Computed values

compound	space group	theory	result
ZrPd5Ga2 intermetallic	I4/mmm	r2SCAN meta-GGA	plasma frequency 3.59 eV; rms Fermi velocity 4.75 ×10⁵ m/s; resistivity times mean free path 20.7 ×10⁻¹⁶ Ω m²; lowest plasma frequency 2.94 eV; highest plasma frequency 3.87 eV; resistivity times mean free path along best axis 18.0 ×10⁻¹⁶ Ω m²
Y3Fe8Al intermetallic	R3m	r2SCAN meta-GGA	largest spin moment within a sphere 2.69 μB